{"formula": "a-SiO₂ (4.1 OH/nm²)", "case": "reaction O-H* + AlCl3 → O-AlCl2* + HCl at a full inhibitor layer of (dimethylamino)trimethylsilane (bound by SiMe3(NMe2) + H* → SiC3H9* + C2H7N; 2.8 per nm²), 1.45 nm² cell, gas at 10 Pa", "xc": "transition-state theory on ωB97M-V//r²SCAN+rVV10", "remark": "not checked against measurements; one patch of a glass that a learned potential made; the slab has a lower form; with estimated vibrations", "log10(net TOF / s⁻¹) at 150 °C, without competing reactions": -4.2, "log10(net TOF / s⁻¹) at 250 °C, without competing reactions": -3.5, "log10(net TOF / s⁻¹) at 350 °C, without competing reactions": -2.9}
{"formula": "fluorinated α-Al₂O₃(0001), θ(F) = 15.3 nm⁻²", "case": "reaction Al* + DME(g) → Al(DME)* (DME = 1,2-dimethoxyethane) at a top Al atom (originally bonded to 3 O and 3 F), 1.37 nm² cell", "xc": "HSE06-D3(BJ)//r²SCAN+rVV10", "remark": "not checked against measurements; a state may be metastable", "ligand uptake energy (negative = exothermic) [eV]": 0.36}